First-principles data

With r2SCAN, we obtain for θ-CuGa2 a D(E_F) of 0.23 per eV per atom.

Calculations on β-LaS3Yb with r2SCAN yield a D(E_F) of 0.16 per eV per atom.

Calculations on In3SrY5 (P63/mcm) with r2SCAN yield a D(E_F) of 0.44 per eV per atom.

Calculations on FeHfO6Tl2 (R3) with r2SCAN+U yield a D(E_F) of 0.12 per eV per atom.